DFT (r2SCAN) run on rhombohedral perovskite LaAlO3, Gd_{Al} defect finished: nearest-neighbour Gd–O distance, charge state +1 = 2.12 Å, distance of the Gd atom from the lattice site, charge +1 = 0.06 Å, nearest-neighbour Gd–O distance, charge state 0 = 2.13 Å, distance of the Gd atom from the lattice site, charge 0 = 0.00 Å